a slab model of the orthorhombic Pca21 HfO₂ (011) surface (free-standing, 8 cation layers) (polar axis along c, each face with 1 × (2 N substituted for 3 O) per 37 Å² surface cell) was studied in PBEsol on r²SCAN+rVV10 geometries (remark: not checked against measurements; includes the effect of the field from its faces' net charge; rough, as the bare film leaves this phase), where its energy to replace 3 O of the bare film with 2 N, using NH₃ and producing H₂O (negative if favored) equals 4.782 eV.
a slab model of the orthorhombic Pca21 Hf₀.₅Zr₀.₅O₂ (001) surface (free-standing, 6 cation layers) (polar axis c, Hf and Zr in alternate planes, with 1 × (O added as a peroxide) on each face per 26 Å² cell, faces named by its polarization as cut) was studied in one-shot HSE06 on r²SCAN+rVV10 orbitals and geometries (remark: not checked against measurements; the film left that phase as it relaxed, and what it became depends on the search; rough, as the bare film leaves this phase), where its adsorption energy per O atom as peroxide, relative to the bare film and O₂ (negative if favorable) equals 0.134 eV.
Within r²SCAN on r²SCAN+rVV10 geometries, a slab model of the orthorhombic Pca21 ZrO₂ (001) surface (free-standing, 6 cation layers) (polar axis c, each side gains 2 HF for every 27 Å² cell, face names follow the film's polarization when cut) (remark: not checked against measurements; the film left that phase as it relaxed, and what it became depends on the search; rough, as the bare film leaves this phase) is found to have a total-energy change on adsorption per HF added to the pristine slab (negative if stabilizing) of -2.267 eV.
Within LDA on r²SCAN+rVV10 geometries, a free-standing (0001) film of 6 cation layers cut from wurtzite (P63mc) ZnO (2×2 cell, with 2 × (NH2⁻ added on the positive face and H⁺ added on the negative face) per 36 Å² cell) (remark: not checked against measurements; rough, as the bare film leaves this phase) is found to have a ΔE_rxn per pair of charges added to the faces (clean-slab reference, NH₃ consumed, exothermic if negative) of -1.970 eV.